First-principles data

Formula	Space group	System	Functional	Remark	Result
MgZn7Se8	F-43m	Ca(Zn), alloy with ordered site occupancy, 4b crystallographic site with 4 adjacent selenium atoms, 2.47 Å away on average	r²SCAN	-	net atomic charge of Ca from Bader analysis, defect charge state 0 1.48 e
gaseous Sn(vinyl)3	-	name: trivinyltin	binary-encounter-Bethe (BEB) theory on G0W0 levels//ωB97X-D3(BJ)	not checked against measurements	electron energy at which the ionization cross section peaks 66 eV